* MnIr2Al4, (0001) film, about 13 Å thick (on the ordered crystal's own axes), with Ga for the outermost Al: hybrid DFT (HSE06) (remark: doubtful) electron work function 4.26 eV
* (1 0 0)-oriented Sn2Al2Sr3 surface in Immm, film thickness 6.7 Å: rev-vdW-DF2 electron work function 3.25 eV
* (1 0 0)-oriented Co3W surface in I4/mmm, film thickness 8.9 Å: DFT (PBEsol) electron work function 4.91 eV
* (1 1 0)-oriented ZnCoRuTa surface in F-43m, film thickness 12.7 Å: r²SCAN+rVV10 electron work function 4.75 eV
* SrInP in P4/nmm, (100) surface, 8.6 Å film: hybrid DFT (HSE06) (remark: doubtful) electron work function 3.41 eV
* (1 1 0)-oriented GaAg8 surface in I4/mmm, film thickness 12.1 Å: HSE12s electron work function 4.00 eV
* RhIrW2, slab model of the (110) surface, roughly 8 angstroms thick: DFT (PBEsol) electron work function 4.85 eV
* (1 1 0)-oriented PdRh2Ti3 surface in P4/mmm, film thickness 6.1 Å: DFT (r2SCAN) electron work function 4.20 eV
* (1 1 0)-oriented CuPd2Ta surface in P4/mmm, film thickness 4.0 Å: DFT (LDA) electron work function 4.86 eV
* Pt4Pd5Zn4, (110) film, about 14 Å thick (on the ordered crystal's own axes), with Ni for the outermost Pt: HISS (remark: doubtful) electron work function 4.59 eV
* CoAgCl3, neutral cobalt-site vacancy in a sheet, supercell of 20 atoms: DFT (r2SCAN) (remark: not the ground state; doubtful) electron work function 6.59 eV
* Ag2Zn2Sn in P4/mbm, (101) surface, 10.7 Å film: HSE12s electron work function 4.13 eV
* BaSr2Cu in R-3m, (11-20) surface, 10.9 Å film: hybrid DFT (HSE06) electron work function 2.45 eV
* (1 0 0)-oriented AlGaAu2Ca surface in I-4m2, film thickness 4.1 Å: hybrid DFT (HSE06) electron work function 3.76 eV
* (1 0 1)-oriented Cu3Ag7 surface in P4/mmm, film thickness 8.5 Å: DFT (r2SCAN) electron work function 4.21 eV
* MoMnGaC in P-3m1, (11-20) surface, 5.9 Å film: HSE12 electron work function 4.02 eV
* (10-10)-oriented Zn3RhCa2 surface in P63/mmc, film thickness 13.8 Å: DFT (LDA) electron work function 1.77 eV
* PtHfSe3Te in C2/m, freestanding sheet, 2-layer-thick film: DFT (LDA) electron work function 4.92 eV
* (1 1 0)-oriented RhRuZrMg surface in F-43m, film thickness 6.7 Å: DFT (PBEsol) electron work function 4.39 eV
* (1 0 0)-oriented Zn2AuLaGe surface in I4mm, film thickness 8.5 Å: hybrid DFT (HSE06) electron work function 3.44 eV
* (11-20)-oriented Ti2CAs surface in R-3m, film thickness 9.5 Å: DFT (r2SCAN) electron work function 4.28 eV
* Nb2Mo3 in P4/mmm, (110) surface, 4.5 Å film: r²SCAN+SOC electron work function 4.41 eV
* (1 0 0)-oriented ZrHf4C2N3 surface in C2/m, film thickness 4.7 Å: DFT (r2SCAN) electron work function 4.08 eV
* RuBa2NaO6, slab model of the (110) surface, ~12 Å thick, outermost O replaced by C: DFT (r2SCAN) electron work function 5.08 eV